formula  functional  valence band lineup (film measured from the substrate) [eV]  conduction band lineup (film measured from the substrate) [eV]
KZnF₃(100)/CdZnTe₂(001) [zincblende (100)] heterojunction  r2SCAN+rVV10 with HSE06 band edges  -3.66  1.19